transition-state theory on rev-vdW-DF2//r2SCAN+rVV10 run on amorphous SiO2 with 4.1×10¹⁴ OH/cm², reaction phenol → OPh* + H* (by O-H scission, opening one of the surface's Si-O bonds), surface cell area 1.45 nm², p = 10 Pa (remark: this method missed its lab check on sticking probabilities; a lower path may exist; one patch of a glass that a learned potential made; the adsorbed and transition states count from slightly different forms of the surface; the slab has a lower form; with estimated vibrations) finished: log10 of the rate constant from the adsorbed state in s⁻¹ at 250 °C = -0.8
transition-state theory on rev-vdW-DF2//r2SCAN+rVV10 run on amorphous Si3N4 surface with 4.3 NH2 nm⁻² and 4.3 NH nm⁻², reaction RuO4 → RuO4* (in which the surface's Si-N bond parts) at a full inhibitor layer of hexafluoroacetylacetone (enol) (bound by Hhfac + NH2* → C5HO2F6* + NH3; 1.7 per nm²), surface cell area 1.16 nm², p = 10 Pa (remark: not checked against measurements; a structure isn't fully relaxed; from a constrained structure, not a true saddle; its edge-sharing tetrahedra may be unusually reactive; one patch of a glass that a learned potential made; the slab has a lower form; with estimated vibrations) finished: log10 of the rate constant from the adsorbed state in s⁻¹ at 250 °C = -17.3